## orthorhombic IrMn<sub>5</sub> [Cmmm]
DFT-r2SCAN results
lowest formation energy of an A<sub>B</sub> + B<sub>A</sub> antisite defect pair: 0.39 eV

## tetragonal InAgBa<sub>2</sub>O<sub>4</sub> [P4/mmm]
DFT-r2SCAN results
lowest formation energy of an A<sub>B</sub> + B<sub>A</sub> antisite defect pair: 3.13 eV

## tetragonal ordered In<sub>0.5</sub>Al<sub>0.5</sub>Sb [P-4m2]
r2SCAN+rVV10 results
lowest formation energy of an A<sub>B</sub> + B<sub>A</sub> antisite defect pair: -0.04 eV

## Y2Mn5Co12 [R-3m]
DFT-r2SCAN results
lowest formation energy of an A<sub>B</sub> + B<sub>A</sub> antisite defect pair: -0.41 eV

## hexagonal Sn<sub>6</sub>Mn<sub>6</sub>Sm [P6/mmm]
DFT-r2SCAN results
lowest formation energy of an A<sub>B</sub> + B<sub>A</sub> antisite defect pair: 1.38 eV

## tetragonal Co<sub>5</sub>Sc<sub>6</sub> [I4/mmm], elements: metals
DFT-r2SCAN results
lowest formation energy of an A<sub>B</sub> + B<sub>A</sub> antisite defect pair: 2.17 eV

## GaTi<sub>2</sub>C MAX phase [P6<sub>3</sub>/mmc]
DFT-r2SCAN results
lowest formation energy of an A<sub>B</sub> + B<sub>A</sub> antisite defect pair: 4.50 eV

## orthorhombic MnHfGe<sub>2</sub> [Pbam]
DFT-r2SCAN results
lowest formation energy of an A<sub>B</sub> + B<sub>A</sub> antisite defect pair: 1.82 eV

## monoclinic Co<sub>2</sub>Mg<sub>3</sub>Nd<sub>4</sub> [P2/m]
DFT-r2SCAN results
lowest formation energy of an A<sub>B</sub> + B<sub>A</sub> antisite defect pair: 0.87 eV

## hexagonal NiMg<sub>2</sub> [P6<sub>2</sub>22]
DFT-r2SCAN results
lowest formation energy of an A<sub>B</sub> + B<sub>A</sub> antisite defect pair: 1.48 eV

## CsCl-type CdTm
DFT-r2SCAN results
lowest formation energy of an A<sub>B</sub> + B<sub>A</sub> antisite defect pair: 1.81 eV

## orthorhombic AlPdCa [Pbcm]
DFT-r2SCAN results
lowest formation energy of an A<sub>B</sub> + B<sub>A</sub> antisite defect pair: 1.17 eV

## rhombohedral Co<sub>3</sub>FeGe [R-3m], elements: metals
DFT-r2SCAN results
lowest formation energy of an A<sub>B</sub> + B<sub>A</sub> antisite defect pair: -0.01 eV

## monoclinic SnLiTe<sub>2</sub> [C2/c]
r2SCAN+rVV10 results
lowest formation energy of an A<sub>B</sub> + B<sub>A</sub> antisite defect pair: 0.08 eV

## La2RhSi [Amm2]
DFT-r2SCAN results
lowest formation energy of an A<sub>B</sub> + B<sub>A</sub> antisite defect pair: 0.09 eV

## tetragonal SnGa<sub>4</sub>Sb<sub>2</sub>Te [I-4], elements: metals
r2SCAN+rVV10 results
lowest formation energy of an A<sub>B</sub> + B<sub>A</sub> antisite defect pair: 0.06 eV

## tetragonal Sc<sub>2</sub>SiSe [I4<sub>1</sub>/amd], elements: metals
DFT-r2SCAN results
remark: another defect is cheaper
lowest formation energy of an A<sub>B</sub> + B<sub>A</sub> antisite defect pair: 7.33 eV

## L12 Pt<sub>3</sub>Mn
DFT-r2SCAN results
lowest formation energy of an A<sub>B</sub> + B<sub>A</sub> antisite defect pair: 1.21 eV

## cubic RhFe<sub>7</sub> [Im-3m]
DFT-r2SCAN results
lowest formation energy of an A<sub>B</sub> + B<sub>A</sub> antisite defect pair: -0.08 eV

## hexagonal SnZnLa [P6<sub>3</sub>/mmc]
DFT-r2SCAN results
lowest formation energy of an A<sub>B</sub> + B<sub>A</sub> antisite defect pair: 1.16 eV

## triclinic Ga<sub>9</sub>As<sub>8</sub>N [P1]
DFT-r2SCAN results
lowest formation energy of an A<sub>B</sub> + B<sub>A</sub> antisite defect pair: 2.13 eV

## Nb3Mo13 [Pm-3m]
DFT-r2SCAN results
lowest formation energy of an A<sub>B</sub> + B<sub>A</sub> antisite defect pair: 0.01 eV

## tetragonal AlFe<sub>13</sub>La<sub>6</sub> [I4/mcm]
DFT-r2SCAN results
lowest formation energy of an A<sub>B</sub> + B<sub>A</sub> antisite defect pair: 0.93 eV

## hexagonal Bi<sub>5</sub>MgLa<sub>3</sub> [P6<sub>3</sub>/mcm]
r2SCAN+rVV10 results
lowest formation energy of an A<sub>B</sub> + B<sub>A</sub> antisite defect pair: 1.29 eV

## β-arsenic(III) telluride
r2SCAN+rVV10 results
lowest formation energy of an A<sub>B</sub> + B<sub>A</sub> antisite defect pair: 0.55 eV

## tetragonal Fe<sub>2</sub>LuSi<sub>2</sub> [I4/mmm]
DFT-r2SCAN results
lowest formation energy of an A<sub>B</sub> + B<sub>A</sub> antisite defect pair: 2.41 eV

## orthorhombic CuYSrS<sub>3</sub> [Pnma], elements: metals
DFT-r2SCAN results
lowest formation energy of an A<sub>B</sub> + B<sub>A</sub> antisite defect pair: 1.48 eV

## orthorhombic Be<sub>2</sub>Ni [Fddd]
DFT-r2SCAN results
lowest formation energy of an A<sub>B</sub> + B<sub>A</sub> antisite defect pair: 1.38 eV

## Ta3Co5 [R-3m], elements: metals
DFT-r2SCAN results
lowest formation energy of an A<sub>B</sub> + B<sub>A</sub> antisite defect pair: -0.07 eV

## BiAsTe3 [P21/m]
r2SCAN+rVV10 results
lowest formation energy of an A<sub>B</sub> + B<sub>A</sub> antisite defect pair: 0.09 eV

## Mn3Ni9In3Al [Pm-3m]
DFT-r2SCAN results
lowest formation energy of an A<sub>B</sub> + B<sub>A</sub> antisite defect pair: -0.17 eV

## Sn2Te5 [C2/m]
DFT-r2SCAN results
lowest formation energy of an A<sub>B</sub> + B<sub>A</sub> antisite defect pair: 0.77 eV